dissociation of adsorbed CH3CH2OH into CH3CHOH* and H* on Ir(111) bearing 1.9 hexafluoroacetylacetonate per nm², 1.61 nm² cell, hfac: hexafluoroacetylacetonate; optB88-vdW//rev-vdW-DF2 (remark: the same calculation in rev-vdW-DF2 missed its lab check on clean surfaces' barriers; the barrier may be too high, as the path starts above the reactants' lowest state; any barrier to entering the layer is left out); transition-state energy referenced to the vapour-phase reactant: -0.12 eV
CH3CH2I(ads) → CH3CHI(ads) + H(ads) on Mo(110) at a F precoverage of 10.7 nm⁻², 1.12 nm² of surface per periodic cell; RPBE//rev-vdW-DF2 (remark: the layer has a lower arrangement that the search missed; the layer rearranges into a higher form than its reference, and a lower one may exist; any barrier to entering the layer is left out); transition-state energy referenced to the vapour-phase reactant: 1.56 eV
CH3OH(ads) → CH2OH(ads) + H(ads) on Ru(10-15) with 0.6 nm⁻² of preadsorbed para-cymene, 1.69 nm² cell, cymene: p-cymene; rev-vdW-DF2 (remark: this method missed its lab check on clean surfaces' barriers; the search may have missed a lower arrangement of the layer; any barrier to entering the layer is left out); transition-state energy referenced to the vapour-phase reactant: -0.57 eV